Formula & Space group & Method & Energy of formation [eV per atom] \\
\hline
Th2SnO2 & I4/mmm & r²SCAN & -2.76 \\
trigonal AlGeSiTe & P-3m1 & r²SCAN+rVV10 & -0.22 \\
cubic TlPb3Se3I & Pm-3m & r²SCAN+rVV10 & -0.44 \\
monoclinic Sc2S5 & Cc & r²SCAN+rVV10 & -1.38 \\